First-principles data

| Formula | Symmetry | Case | Theory | Remark | Result | lab value |
|---|---|---|---|---|---|---|
| Hf4Ru5Ga | P4/mmm, #123 | - | r2SCAN+SOC | - | heat of formation -0.80 eV per atom | - |
| CdSe | R-3m | - | HSE06+D3 | - | effective mass of electrons 0.17 mₑ | CdSe (P63mc): electron mass = 0.13 m_e (mean value) |
| Cu2Au3Sb | Cmmm, #65 | - | HSE06 | - | theoretical E_gap 0.00 eV | - |
| SrAg3Ga2 | P6/mmm, #191 | - | PET-OMat-S (machine-learned potential) | without LO-TO splitting | top zone-centre optical mode 173 1/cm | - |
| Sr3Ga2As4 | C2/m, #12 | - | PBEsol | - | density of states within about 0.2 eV of the Fermi energy 0.104 states/eV per atom | - |
| L12 Pt3Ge | - | - | r2SCAN+SOC | - | density of states within about 0.2 eV of the Fermi energy 0.383 states/eV per atom | - |
| Mg12Ag2AlGa | Cmmm, #65 | +1% biaxial strain in the (001) plane | LDA | - | theoretical E_gap 0.00 eV | - |
| OsSnPb | Ima2, #46 | - | PET-OMat-S (machine-learned potential) | - | cell volume per atom 21.4 Å³ per atom | - |